Calculated properties

α-quartz SiO2(10-10) at 7.6 vicinal silanol groups/nm², etch step (*O)3Si(OH) + H2O(g) → (*O)2Si(OH)2 + *OH (H2O breaking the Si-O back bond), 1.31 nm² cell / r2SCAN+rVV10 (remark: charges from the smooth valence density) / net Bader charge on the Si atom involved in the reaction at the transition state 3.24 e / net Bader charge on the H atom involved in the reaction at the transition state 0.66 e